[LDA] ZrSSe (S-Zr-Se from the bottom) on SnS₂ bilayer midway between AbC AbC and AbC BcA stacking, sites lettered from the bottom, anions in capitals, strained to a common lattice (remark: not checked against measurements): E_rel (reference: AbC AbC stacking) = 28.77 meV per unit cell, vertical separation between the closest atomic planes of neighboring layers = 2.935 Å, electrostatic potential of the top vacuum region relative to the bottom one = -22.7 mV
[r²SCAN on r²SCAN+rVV10 geometries] clean Ti(0001) surface, surface Ti atom (bonded to 10 Ti, and to C, O and Co of the adsorbate; 0.3 Å below the adsorbate-free surface's top heavy atom) beside the adsorbed product of the step CoCp(CO)2 → Co(C5H5)(CO)* + CO*, coverage 0.84 per nm² (remark: the product may have lower forms): Bader effective charge of titanium in the ground state = 0.29 e, Bader charge on core-ionised Ti, counting the hole's positive charge = -0.30 e
[HSE] zinc blende GaAs (F4̄3m, #216), vacancy on the As sublattice next to Ga-site Sn (V_As–Sn_Ga), net spin 0 μB at charge 0 and 1 μB at charge -1 (remark: the same atoms are lower as another defect; such values missed their lab check): energy released on relaxing charge state 0 from the equilibrium geometry of charge state -1 to its own = 0.30 eV, Huang-Rhys parameter for charge state 0, from the relaxed geometry of charge state -1 = 27, effective vibrational energy ħΩ of the charge 0 state along the 0/-1 configuration coordinate = 11 meV, energy released on relaxing charge state -1 from the equilibrium geometry of charge state 0 to its own = 0.47 eV, Huang-Rhys parameter for charge state -1, from the relaxed geometry of charge state 0 = 38, effective vibrational energy ħΩ of the charge -1 state along the 0/-1 configuration coordinate = 12 meV
[r²SCAN] Cu segregated to the coincidence interface between W(001) and TiN(001), most stable interstitial site, one solute atom per 0.80 nm², matched at 8:9 surface cells, rotated by 45°, TiN strained by -0.2% and -0.2% (remark: not checked against measurements; an idealized interface, with no sites tried inside the TiN): segregation energy relative to a substitutional site in bulk W (negative = favorable segregation) = -2.46 eV